First-principles data

crystal, space group, case, functional, remark, result
SnGe2Si5, Pm, "Ga substituting for Ge (next to 3 Si and 1 Sn), 1 in 8", r2SCAN+rVV10, -, calculated gap between filled and empty levels 0.000 eV
CaMg2PBi, No. 156, "(11-20) surface plane, 6.7 Å thin film", PBEsol, -, electron affinity 3.74 eV
Ca4AuAg2In, No. 166, "Ga dopant on an Au site (GaAu), site fraction 1/4", PBEsol, -, density of states within about 0.4 eV of the Fermi level 0.607 states/eV per atom
Mg2RuPt9, P4/mmm, "Fe substituting for Ru, 1 in 4", r2SCAN, "doubtful: the cells may be in different spin or electronic states, so their differences needn't come from the stated change", change in volume per atom 0.003 %
Ta2WTiC4, -, "(100) film, about 9 Å thick, with Hf for the outermost Ti", HSE06, -, work function 3.40 eV
Ca2VMnO7, Cm, "neutral O vacancy (site 2 of 5), 33-atom cell", PBEsol, -, net spin moment of the cell 8 μB; largest spin moment on one atom 2.168 μB
Sc3Ir2Cu, No. 123, "(110) surface plane, 6.7 Å thin film", HSE03+SOC, -, calculated band gap 0.00 eV
γ-GaSe, -, "Mg dopant on a Ga site (MgGa) (site 1 of 2), site fraction 1/14", MACE-MPA-0+D3(BJ) (machine-learned potential), -, substitution energy -0.15 eV
MgZn7S4Se4, No. 156, -, PBEsol, -, shear modulus (Hill average) 27.42 GPa; Young's modulus (Hill average) 72.52 GPa; elastic constant C11 107.8 GPa; elastic constant C12 51.83 GPa
Zr4PdAu, P4/mmm, "neutral Au-on-Pd antisite, 24-atom cell, from the pure elements", r2SCAN+SOC, doubtful: it includes the strain energy of another functional's geometry, formation energy 0.13 eV
ScRhAu2, No. 119, "(100) surface plane, 8.1 Å thin film", BLYP, -, work function 3.47 eV
Ir2Co5, R-3m, "Rh substituting for Co (site 2 of 3), 5% Rh", vdW-DF-cx, -, density of states within about 0.4 eV of the Fermi level 1.340 states/eV per atom; spin polarisation near the Fermi level -26.48 %; net spin moment of the cell 31.8 μB; largest spin moment on one atom 1.654 μB